First-principles data

formula & space group & case & method & CBM depth below vacuum [eV] \\
\hline
rock-salt LiBr (001) & Fm-3m & d_slab = 8.1 Å & revPBE+D3(BJ) & 1.53 \\
ordered Sn0.5Ge0.5Se2 & - & 2D sheet & PBE & 5.55 \\
ZnHgTe2 & R3m & (11-20) surface, 6.8 Å film & PBE & 4.08 \\
beta-Ge3N4 & P63/m & (0001) surface, 4.6 Å film & LDA & 5.84 \\
γ-Y2Si2O7 & P21/c & (010) surface, 16.2 Å film & HSE06@PBE & 1.84 \\
InGaPSb & P3m1 & (11-20) surface, 6.3 Å film & PBE & 4.37 \\
ordered GaP0.2As0.8 (11-20) & R3m & d_slab = 8.1 Å & HSE06 & 3.72 \\
InAs & - & (110) film, about 13 Å thick & HSE06 & 4.02 \\
ordered Zr0.5Ti0.5O2 (010) & P2/c & d_slab = 11.0 Å & PBEsol & 3.04 \\
Ga3As2Sb (100) & I-4m2 & d_slab = 8.2 Å & r²SCAN+D3(BJ) & 3.94 \\
TiVO4 (100) & I-4m2 & d_slab = 7.5 Å & r²SCAN & 4.78 \\
ordered MgS0.5Te0.5 (010) & Cm & d_slab = 10.8 Å & PBE & 3.30 \\